Simulation summary

Ga in place of one Si atom 1.9 Å below the Co/Si-terminated CoSi2(110) surface by rev-vdW-DF2 (remark: this method missed its lab check on pure metals) -> E_form(Ga_Si) with respect to GaH₃(g) − 3/2 H₂(g) and solid Si -0.84 eV, ΔE_seg (this site minus the equivalent site at 3.8 Å depth) 0.05 eV
reaction H₂O* + Cl* → HCl* + OH* on Al-terminated Ni₂Al₃(101̄1) by r2SCAN+rVV10//rev-vdW-DF2 (remark: not checked against measurements) -> reaction energy relative to isolated adsorbed species, without coadsorbate interactions 0.79 eV
Ge-doped Zn₂SnO₄ (P₄₁₂₂), 12.5% Ge_Zn, 3.1×10²¹ cm⁻³, r2SCAN cell dimensions of the dopant-free crystal, periodic neutral dopants on 4-coordinate sites with O ligands, local point group 2, spin-orbit effects excluded by r²SCAN (remark: not checked against measurements; another form is close in energy, and other methods may prefer it) -> doping-induced shift of the lowest sublevel of the split valence band edge -0.061 eV, share of the valence-band-edge spectral weight in the lowest split level 47 %, energy shift upon doping of the second-lowest component of the split valence band maximum 0.017 eV, weight of the second-lowest split VBM level in the spectral function 43 %
gallium monoarsenide (GaAs), W in an interstitial position (Wᵢ), charge +2, spin 1, about C3v symmetry, nucleus: As with 4 Ga at 2.38 to 2.47 Å, 5.07 Å from the atom with the most spin, mean of 3 alike by DD-PBE0 on HSE06 geometries -> C_Q(⁷⁵As) 59.6 MHz, Voronoi atomic spin population ρ 0.020 electrons
Cu (fcc) sigma-3 (111)[11̄0] symmetric tilt grain boundary containing Br, most stable solute configuration, Γ = 1/0.66 atoms/nm² by r²SCAN -> shortest Br–Cu interatomic distance involving the solute 2.62 Å, net Bader charge of the Br solute -0.45 e, Voronoi cell volume of the Br solute 12.9 Å3
amorphous SiOCN with 11% H (modelled as Si40O40N18C10H14), reaction Si-N + HBr → Si-Br + H-N of one molecule with one Si-N bond, at one 1.69 Å bond picked for a low transition state, with the attacked Si bonded to 2 O and 2 N, and the leaving N to 1 H and 2 Si at angles of 117° and 135° to the bond, in the product by r2SCAN+rVV10 (remark: the glass is a bond-switching model; the attacked bond doesn't fully break) -> internuclear distance r between the attacked silicon and the leaving nitrogen 1.91 Å, Si–Br distance (attacked atom to the molecule's Br) 2.26 Å, interatomic distance between the reacting molecule's Br and the migrating H 3.94 Å, internuclear distance r from the migrating H to the leaving-group N 1.02 Å
monoclinic zirconium(IV) oxide, Ru replacing Zr (Ru_Zr), charge -1, spin 1/2, about C1 symmetry, nucleus: Zr with 7 O at 2.05 to 2.27 Å, 3.17 Å from the atom with the most spin by HSE (remark: hardly checked against measurements for such a metal; the isotropic part lacks core polarization) -> axial hyperfine parameter b of ⁹¹Zr (defined by A∥ = a + 2b) -0.72 MHz
the reaction Al(EtCp)(CH3)2* → Al(CH3)2* + (EtCp)* on Al/Co-terminated CoAl(110) by harmonic transition-state theory on RPBE//rev-vdW-DF2 (remark: an adsorbate's ring lies on the surface, and has nearly left its metal; may include the slab's own magnetism; only an estimate, as no saddle converged) -> log10 k_fwd (s⁻¹) at 200 °C 13.0, log10 k_fwd (s⁻¹) at 300 °C 13.1, log10 k_fwd (s⁻¹) at 400 °C 13.1
initially bare Ag(111), after adsorbing 1.2 H per nm², reaction H(g) → H(surface), 0.86 nm² cell by r2SCAN+rVV10 (remark: this method missed its lab check) -> integral reaction energy at this coverage, averaged from zero coverage -2.25 eV
ordered Hf₀.₅Zr₀.₅O₂ in Pc, no. 7, F-La pair (F_O–La_Zr), polar orthorhombic phase, Hf and Zr in alternate (001) planes, charge -1, spin 1/2, on the O site with 1 Hf and 2 Zr at a mean 2.11 Å, about C1 symmetry, nucleus: O with 2 Hf at 2.13 to 2.19 Å and 2 Zr at 2.14 to 2.17 Å, 2.17 Å from the atom with the most spin by HSE (remark: this charge is never the stable one) -> smallest-magnitude principal value of the ¹⁷O hyperfine tensor 3.93 MHz, intermediate-magnitude principal value of the ¹⁷O hyperfine tensor 5.19 MHz, largest-magnitude principal value of the ¹⁷O hyperfine tensor -14.9 MHz, core contribution to the ¹⁷O Fermi contact term 3.67 MHz
amorphous In-Ga-Zn oxide (In:Ga:Zn = 2:1:2), O atom (bonded to 1 In, 1 Ga and 1 Zn; 2.65 Å from the defect) at an O vacancy with one H 2.3 Å away (charge -1; as H on metal; the missing O was bonded to 2 In and 1 Zn; the metals nearest to the vacant site are In at 1.6 Å, In at 1.8 Å, Zn at 2.3 Å, Zn at 2.8 Å and Zn at 3.3 Å) by r²SCAN (remark: such values missed their lab check; a learned potential made the glass; metals trap two of the electrons, and in HSE06 such forms are almost never as stable as charge +1) -> nuclear quadrupole coupling constant C_Q of ¹⁷O 4.46 MHz, η_Q 0.58
bixbyite yttrium sesquioxide, Zn replacing Y (Zn_Y), Y site in a shell of 6 O, mean radius 2.28 Å, charge states +1 and 0 with net moments of 2 μB and 1 μB respectively by DD-r2SCAN (remark: the same atoms are lower as another defect; the host also self-traps holes; such barriers missed their lab check, and real ones can be far lower) -> nonradiative hole capture barrier in the Marcus approximation, charge state 0 before capture 0.02 eV